First-principles data

1. monoclinic hafnium(IV) oxide, N–Ti complex (N_{O}–Ti_{Hf}), charge +2, spin 1/2, on the O site with 3 Hf at a mean 2.08 Å, about C1 symmetry, nucleus: Hf with 6 O at 2.04 to 2.23 Å and 1 N at 2.34 Å, 2.34 Å from the atom with the most spin: r2SCAN on HSE06 geometries atomic spin population (Voronoi partitioning) -0.005 electrons